Formula; Symmetry; Functional; Remark; Mixing energy relative to In6NP4As and Ga6NP4As in the R3 structure [meV/atom]
triclinic In3Ga3NP4As; P1; SCAN+rVV10; doubtful: it includes the strain energy of another functional's geometry; -11.93